Simulation summary

LaAuGaAl2 (Imm2), (100) surface, 4.3 Å film; r2SCAN meta-GGA; work function Φ 4.14 eV
CsRbInBiI6 (#146); r2SCAN meta-GGA; ΔEf -1.19 eV/atom
SrGa3Al4 (#123), Sn replacing Al, 1 in every 16 substituted; r2SCAN-L; average DOS within approximately ±0.4 eV of the Fermi level 0.275 states/eV per atom
BaMgAu2Zn2 (P-3m1), (10-10) surface, 3.9 Å film; r2SCAN meta-GGA (remark: doubtful); average DOS within approximately ±0.2 eV of the Fermi level 0.319 states/eV per atom
ordered ZrSe0.5Te1.5 (#164); MS-B86bl; average DOS within approximately ±0.4 eV of the Fermi level 0.247 states/eV per atom
RuBiAs(010) slab (#14), 6.4 Å thick film; SG4 (remark: doubtful: it includes the strain energy of another functional's geometry); specific surface energy 1.09 J/m^2
RuCoCuAl(110) slab (#216), 6.1 Å thick film; DFT (PBEsol) (remark: doubtful: the cell's symmetry or starting geometry may have kept it from a lower structure); average DOS within approximately ±0.2 eV of the Fermi level 1.204 states/eV per atom; spin polarization ratio near the Fermi energy -39.20 %; largest atomic spin magnetic moment 1.406 μ_B
Hf3AuN (R-3m), P substituting for N, 1 in 7; MACE-MPA-0 (machine-learned potential); ΔE_sub 3.83 eV
La2Cr2CSi2(100) slab (#139), 6.0 Å thick film; DFT (PBEsol); specific surface energy 1.54 J/m^2
GdAgSi (#189); DFT (PBEsol); average DOS within approximately ±0.2 eV of the Fermi level 0.183 states/eV per atom; spin polarization ratio near the Fermi energy -6.63 %; polycrystalline shear modulus in the Voigt-Reuss-Hill approximation 55.53 GPa; Young's modulus (Voigt–Reuss–Hill average) 139.7 GPa; C11 153.6 GPa; C12 56.34 GPa
Mn3Ga2Al2 (#12); DFT (PBEsol); calculated E_gap 0.00 eV
Zr3Co (#63); r2SCAN+rVV10; ΔEf -0.15 eV/atom